PBEsol gives GaIn2Sb3 (P3m1, #156) (under uniaxial strain of -1% in the [0001] direction) a cell volume per atom of 32.5 Å3/atom.

GFN1-xTB (tight binding) predicts that WZrS4 (C2/m) (at 3 GPa) (remark: doubtful: it relaxed to a cell whose proportions differ from the given one's by over 8%) has a cell volume per atom of 18.1 Å3/atom.